Simulation summary

InAs0.875Sb0.125/In0.1875Al0.8125As0.3125Sb0.6875 on GaSb(001) | HSE06 + SOC | electron barrier from the first layer into the second: 1.304 eV | hole barrier from the first layer into the second: 0.003 eV | calculated first layer's gap: 0.135 eV | calculated second layer's gap: 1.442 eV
GaAsP (P content 37.5%)/In₀.₃₁₂₅Al₀.₆₈₇₅As₀.₀₆₂₅P₀.₉₃₇₅ heterostructure, coherently strained to (001)-oriented GaAs | HSE06 + SOC | electron barrier from the first layer into the second: -0.190 eV | hole barrier from the first layer into the second: 0.659 eV | calculated first layer's gap: 1.605 eV | calculated second layer's gap: 2.074 eV
GaP/Al₀.₁₂₅Ga₀.₈₇₅As₀.₅P₀.₅ heterostructure, coherently strained to (001)-oriented GaP | HSE06 + SOC | electron barrier from the first layer into the second: -0.064 eV | hole barrier from the first layer into the second: -0.319 eV | calculated first layer's gap: 2.218 eV | calculated second layer's gap: 1.836 eV
InGaAs (In content 81.25%)/Al₀.₉₃₇₅Ga₀.₀₆₂₅As₀.₃₇₅Sb₀.₆₂₅ heterostructure, coherently strained to (001)-oriented InP | HSE06 + SOC | electron barrier from the first layer into the second: 1.054 eV | hole barrier from the first layer into the second: -0.063 eV | calculated first layer's gap: 0.421 eV | calculated second layer's gap: 1.412 eV
InAlP (In content 75%)/InAlP (In content 25%) heterostructure, coherently strained to (001)-oriented GaAs | HSE06 + SOC | electron barrier from the first layer into the second: -0.242 eV | hole barrier from the first layer into the second: 0.288 eV | calculated first layer's gap: 2.002 eV | calculated second layer's gap: 2.049 eV
AlGaAs (Al content 50%)/Hg₀.₁₈₇₅Zn₀.₈₁₂₅S₀.₃₇₅Se₀.₆₂₅ heterostructure, coherently strained to (110)-oriented Ge | HSE06 + SOC (remark: this method failed a lab check: barrier for electrons) | electron barrier from the first layer into the second: -0.790 eV
GaAsP (P content 81.25%)/InGaP (In content 12.5%) heterostructure, coherently strained to (001)-oriented GaP | HSE06 + SOC | electron barrier from the first layer into the second: -0.019 eV | hole barrier from the first layer into the second: 0.083 eV | calculated first layer's gap: 2.042 eV | calculated second layer's gap: 2.106 eV
AlP/Al0.125Ga0.875P on AlP(001) | HSE06 + SOC | electron barrier from the first layer into the second: 0.484 eV | hole barrier from the first layer into the second: -0.553 eV | calculated first layer's gap: 2.250 eV | calculated second layer's gap: 2.181 eV
InGaSb (In content 6.25%)/AlGaSb (Al content 56.25%) heterostructure, coherently strained to (001)-oriented AlAs₀.₀₆₂₅Sb₀.₉₃₇₅ | HSE06 + SOC | electron barrier from the first layer into the second: 0.489 eV | hole barrier from the first layer into the second: 0.268 eV | calculated first layer's gap: 0.481 eV | calculated second layer's gap: 1.238 eV
GaAsP (P content 37.5%)/GaAs heterostructure, coherently strained to (001)-oriented GaAs | HSE06 + SOC | electron barrier from the first layer into the second: -0.199 eV | hole barrier from the first layer into the second: -0.102 eV | calculated first layer's gap: 1.605 eV | calculated second layer's gap: 1.304 eV
In0.1875Al0.8125As0.1875Sb0.8125/InAs on InAs(001) | HSE06 + SOC | electron barrier from the first layer into the second: -1.364 eV | hole barrier from the first layer into the second: 0.239 eV | calculated first layer's gap: 1.424 eV | calculated second layer's gap: 0.300 eV
Si/SiGe (Ge content 12.5%) heterostructure, coherently strained to (001)-oriented Si | HSE06 + SOC | electron barrier from the first layer into the second: 0.032 eV | hole barrier from the first layer into the second: -0.133 eV | calculated first layer's gap: 1.123 eV | calculated second layer's gap: 1.022 eV
KNbO₃/BiInO₃ heterostructure, coherently strained to (001)-oriented KNbO₃ | a dielectric-dependent hybrid + SOC (remark: this method failed a lab check: barrier for electrons) | electron barrier from the first layer into the second: 1.363 eV
AlAsSb (Sb content 87.5%)/Al₀.₅₆₂₅Ga₀.₄₃₇₅As₀.₁₂₅Sb₀.₈₇₅ heterostructure, coherently strained to (001)-oriented In₀.₀₆₂₅Al₀.₉₃₇₅Sb | HSE06 + SOC | electron barrier from the first layer into the second: -0.063 eV | hole barrier from the first layer into the second: -0.222 eV | calculated first layer's gap: 1.379 eV | calculated second layer's gap: 1.093 eV
Si₀.₆₂₅Ge₀.₂₅Sn₀.₁₂₅/Ge heterostructure, coherently strained to (001)-oriented Si | HSE06 + SOC | electron barrier from the first layer into the second: 0.317 eV | hole barrier from the first layer into the second: -0.339 eV | calculated first layer's gap: 0.477 eV | calculated second layer's gap: 0.455 eV
AlGaN (Al content 68.75%)/InAlN (In content 18.75%) heterostructure, coherently strained to (101̄0)-oriented Al₀.₆₈₇₅Ga₀.₃₁₂₅N | HSE06 + SOC | electron barrier from the first layer into the second: -0.614 eV | calculated first layer's gap: 4.769 eV | calculated second layer's gap: 3.737 eV
GaAs0.5P0.5/AlAs on GaAs(001) | HSE06 + SOC | electron barrier from the first layer into the second: -0.198 eV | hole barrier from the first layer into the second: 0.435 eV | calculated first layer's gap: 1.734 eV | calculated second layer's gap: 1.971 eV
InGaAs (In content 18.75%)/InGaP (In content 43.75%) heterostructure, coherently strained to (001)-oriented GaAs | HSE06 + SOC | electron barrier from the first layer into the second: 0.380 eV | hole barrier from the first layer into the second: 0.540 eV | calculated first layer's gap: 1.035 eV | calculated second layer's gap: 1.955 eV
In0.25Ga0.75As0.5625P0.4375/In0.125Al0.4375Ga0.4375As on GaAs(001) | HSE06 + SOC | electron barrier from the first layer into the second: 0.254 eV | hole barrier from the first layer into the second: 0.022 eV | calculated first layer's gap: 1.470 eV | calculated second layer's gap: 1.746 eV
InAsP (P content 62.5%)/InAsP (P content 18.75%) heterostructure, coherently strained to (001)-oriented GaSb | HSE06 + SOC | electron barrier from the first layer into the second: -0.202 eV | hole barrier from the first layer into the second: -0.088 eV | calculated first layer's gap: 0.684 eV | calculated second layer's gap: 0.393 eV
ZnSe/MgS heterostructure, coherently strained to (001)-oriented GaAs | HSE06 + SOC | electron barrier from the first layer into the second: 0.582 eV | hole barrier from the first layer into the second: 1.634 eV | calculated first layer's gap: 2.318 eV | calculated second layer's gap: 4.534 eV
GaAs/ZnS₀.₁₂₅Se₀.₅Te₀.₃₇₅ heterostructure, coherently strained to (110)-oriented GaAs | HSE06 + SOC (remark: this method failed a lab check: barrier for electrons) | electron barrier from the first layer into the second: 0.331 eV
AlAsSb (Sb content 87.5%)/In₀.₅₆₂₅Ga₀.₄₃₇₅As₀.₅Sb₀.₅ heterostructure, coherently strained to (001)-oriented GaSb | HSE06 + SOC | electron barrier from the first layer into the second: -0.980 eV | hole barrier from the first layer into the second: -0.235 eV | calculated first layer's gap: 1.508 eV | calculated second layer's gap: 0.293 eV
In₀.₀₆₂₅Al₀.₉₃₇₅P₀.₁₂₅Sb₀.₈₇₅/InAs₀.₆₂₅P₀.₂₅Sb₀.₁₂₅ heterostructure, coherently strained to (001)-oriented GaSb | HSE06 + SOC | electron barrier from the first layer into the second: -1.172 eV | hole barrier from the first layer into the second: 0.111 eV | calculated first layer's gap: 1.378 eV | calculated second layer's gap: 0.317 eV
CdSeTe (Te content 25%)/MgSTe (Te content 62.5%) heterostructure, coherently strained to (001)-oriented CdS₀.₄₃₇₅Te₀.₅₆₂₅ | HSE06 + SOC | electron barrier from the first layer into the second: 1.394 eV | hole barrier from the first layer into the second: 0.240 eV | calculated first layer's gap: 1.176 eV | calculated second layer's gap: 2.810 eV
InAlAs (In content 37.5%)/In₀.₃₁₂₅Al₀.₅₆₂₅Ga₀.₁₂₅As₀.₀₆₂₅P₀.₉₃₇₅ heterostructure, coherently strained to (110)-oriented GaAs | HSE06 + SOC | electron barrier from the first layer into the second: 0.084 eV | hole barrier from the first layer into the second: 0.571 eV | calculated first layer's gap: 1.489 eV | calculated second layer's gap: 2.144 eV
AlAs0.125Sb0.875/Al0.4375Ga0.5625Sb on GaSb(001) | HSE06 + SOC | electron barrier from the first layer into the second: -0.071 eV | hole barrier from the first layer into the second: -0.317 eV | calculated first layer's gap: 1.508 eV | calculated second layer's gap: 1.120 eV
AlGaSb (Al content 81.25%)/AlAsSb (Sb content 68.75%) heterostructure, coherently strained to (001)-oriented InAs | HSE06 + SOC | electron barrier from the first layer into the second: -0.160 eV | hole barrier from the first layer into the second: 0.226 eV | calculated first layer's gap: 1.335 eV | calculated second layer's gap: 1.401 eV
β-Al1.25In0.5Ga0.25O3/β-Al0.5Ga1.5O3 on β-Ga2O3(010) | a dielectric-dependent hybrid + SOC | electron barrier from the first layer into the second: 0.063 eV | calculated first layer's gap: 5.590 eV | calculated second layer's gap: 5.440 eV
Al0.8125Ga0.1875As0.75Sb0.25/In0.25Ga0.75As on GaAs(001) | HSE06 + SOC | electron barrier from the first layer into the second: -0.374 eV | hole barrier from the first layer into the second: -0.095 eV | calculated first layer's gap: 1.419 eV | calculated second layer's gap: 0.950 eV
GaAs/InAlP (In content 68.75%) heterostructure, coherently strained to (001)-oriented GaAs | HSE06 + SOC | electron barrier from the first layer into the second: 0.295 eV | hole barrier from the first layer into the second: 0.537 eV | calculated first layer's gap: 1.304 eV | calculated second layer's gap: 2.137 eV
InAlSb (In content 18.75%)/In₀.₅₆₂₅Al₀.₁₂₅Ga₀.₃₁₂₅As heterostructure, coherently strained to (110)-oriented GaSb | HSE06 + SOC | electron barrier from the first layer into the second: -1.308 eV | hole barrier from the first layer into the second: 0.319 eV | calculated first layer's gap: 1.187 eV | calculated second layer's gap: 0.198 eV